DFT results

CH2F2 adsorbed on fluorinated monoclinic HfO2(-111), with 18.3 F per nm², coverage 0.76 per nm², intact by ωB97M-V//r²SCAN+rVV10 (remark: not checked against measurements; the surface is metastable, as it has a lower form) -> adsorption energy (negative if bound) -0.54 eV
bare W(110), ordered monolayer of the carboxylic acid C12H24O3 (R-COOH → RCOO* + ½ H2, R = 11-hydroxyundecyl), 4.04 molecules per nm², 2 per cell by BEEF-vdW on rev-vdW-DF2 geometries (remark: this kind of calculation missed its lab check; such changes were mostly too negative) -> change in work function on coating -2.28 eV
Rh (rhodium metal) in Fm-3m, cubic, step along [010] on the (100) surface, unreconstructed, monatomic step, from vicinal (401), terrace width 7.5 Å by GGA-PBEsol -> lowering of the step energy by relaxation (per period) 94 meV, number of missing neighbours per period (within 3.20 Å, beyond the terraces') 2, step period 3.77 Å, step height 1.89 Å
methylated a-SiO2 representing SiOCH, with surface densities of 2.8 nm⁻² for Si-CH3 and 1.4 nm⁻² for OH, Mo(C6H6)2 adsorbed, supercell area of 1.45 nm² by transition-state theory on r²SCAN+rVV10 (remark: not checked against measurements; a structure isn't fully relaxed; one patch of a glass that a learned potential made; the slab may have a lower form) -> Arrhenius activation energy of molecular desorption (250 °C) 0.63 eV, log10 of the prefactor of molecular desorption in s⁻¹ (250 °C) 16.6, log10 of the rate constant of molecular desorption in s⁻¹ (150 °C) 9.1, log10 of the rate constant of molecular desorption in s⁻¹ (250 °C) 10.6, log10 of the rate constant of molecular desorption in s⁻¹ (350 °C) 11.5, log10 of the rate constant of molecular desorption in s⁻¹ (450 °C) 12.2
H2O on GaN(10-10) capped by one F per surface Ga and one H per surface N, associative (non-dissociative) adsorption at 1.01 nm⁻² by r²SCAN+rVV10 -> net Bader charge on the adsorbate 0.03 e, vacuum level shift on adsorption -0.64 eV
Si(100)-(2×1), with one OH and one H on each dimer, and every OH on the same side of the row, O atom (in CO; bonded to C) of reacted CO (inserted into a surface Si-Si bond), coverage 0.85 per nm² by PBEsol ΔSCF on r²SCAN+rVV10 geometries (remark: other products may be lower; less sure, as electrons probably drifted into a level that the hole pulls down) -> core-level O 1s binding energy (from the vacuum level of the adsorbate-free surface, calibrated to one measured line) 535.37 eV
nitrogen-on-oxygen substitutional defect in amorphous indium-gallium-zinc oxide (In:Ga:Zn molar ratio of 4:1:1), O site originally coordinated by Zn (2.02 Å) and three In (2.16, 2.16, 2.39 Å), E_F at the CBM, referenced to ½N2 and ½O2 by HSE06 (relaxed in HSE06) (remark: a learned potential made the glass; not checked against measurements, and a related check on crystals missed; one site in one model) -> formation energy (charge +1) 5.53 eV, formation energy (charge 0) 4.73 eV, formation energy (charge -1) 4.09 eV
bare Ru(0001), band of the in-plane vibration of H bonded to three Ru (the lower in wavenumber of 2 such; one mode per cell) at the reacting site before the step Et* + H* → C2H6 (earlier: C2H6 dissociates at a bond to H), 1.0 nm² cell by rev-vdW-DF2 (remark: such values missed their lab check in r2SCAN+rVV10) -> harmonic wavenumber 762 cm-1
In substituting for one Al atom at a depth of 5.4 Å in Al-terminated Al3Ti(110) by rev-vdW-DF2 (remark: this method missed its lab check on pure metals) -> substitution energy (In taken from gaseous InH3 minus 3/2 H2, Al returned to solid Al) -1.36 eV
amorphous In-Ga-Zn oxide (In:Ga:Zn = 3:1:1), O atom (neighbours Ga at 1.88 Å (which has 4 O), In at 2.13 Å (5 O), In at 2.20 Å (5 O), In at 2.59 Å (4 O); 2.74 Å from the defect) at an O vacancy (charge 0; the missing O was bonded to 2 In and 1 Zn; nearest metals In at 2.0 Å, Zn at 2.1 Å, In at 2.6 Å, In at 2.7 Å and Ga at 3.4 Å), 1 eV broadening, energy scale calibrated to ZnO's measured peak by r²SCAN with a full core hole (remark: such values missed their lab check; a learned potential made the glass; it may ionize in a larger cell) -> onset of the O K-edge absorption (where the cross-section reaches 0.25 Mb) 531.66 eV, centroid of the O K-edge absorption (over 528 to 548 eV) 538.03 eV, peak energy of the O K-edge absorption (1st of 2 peaks) 534.5 eV, peak energy of the O K-edge absorption (2nd of 2 peaks) 538.2 eV
O vacancy with added 2 H near the interface of SiO2 on the polar faces of 4H-SiC, 0.9 Å into a-SiO2 from interface 1, SiO2/4H-SiC(0001) (Si face) by HSE (remark: one site in one model; not checked against measurements) -> binding energy (positive if bound) relative to 2 free H atoms (charge +1 before and after) 4.62 eV, binding energy (positive if bound) relative to 2 free H atoms (charge 0 before and after) 4.63 eV, binding energy (positive if bound) relative to 2 free H atoms (Fermi level at mid-gap of 4H-SiC) 4.63 eV, binding energy (positive if bound) relative to 2 free H atoms (Fermi level at the CBM of 4H-SiC) 4.63 eV
ionizing collision of an electron with a free GeHFCl molecule producing GeHF + Cl⁺ + 2e by B2GP-PLYP-D3(BJ)//ωB97X-D3(BJ) (remark: not checked against measurements) -> thermochemical threshold energy at 0 K 15.44 eV
gas-phase reaction InMe3 + H2S → InMe2(SH) + CH4 by transition-state theory on ωB97M-V//PBE0-D3(BJ) (remark: not checked against measurements; the barrier from the reactants' complex may be much higher) -> log10 of the rate per molecule in s⁻¹ under 100 Pa of the co-reactant (200 °C) -2.5, log10 of the rate per molecule in s⁻¹ under 100 Pa of the co-reactant (300 °C) -1.6, log10 of the rate per molecule in s⁻¹ under 100 Pa of the co-reactant (400 °C) -0.9
reaction FeOBr⁺(g) → FeO(g) + Br⁺(g) by ωB97M-V//ωB97X-D3(BJ) (remark: not checked against measurements; the double hybrid and the other functionals disagree) -> dissociation energy at 0 K 4.72 eV
zinc blende Al0.67Sc0.33N co-doped with 2.08% Mg and 2.08% Ti on the cation sites, fully relaxed, single Al30Sc16TiMgN48 SQS by GGA-PBEsol (remark: not checked against measurements) -> lattice constant a 4.543 Å
4H-polytype SiC(0001) covered by H, reaction SiH3(g) + H* → SiH4(g) (abstraction by a radical) at a surface Si atom, surface supercell of 0.98 nm² by HSE06-D3(BJ)//r²SCAN+rVV10 (remark: r2SCAN+rVV10 missed its lab check on barriers; a barrierless path may exist) -> activation barrier (from the adsorbed state) 0.16 eV, transition-state energy (relative to the separated reactants) -0.08 eV, reverse barrier (from the adsorbed products) 0.15 eV, overall barrier (largest rise from any state to a later one, desorption included) 0.20 eV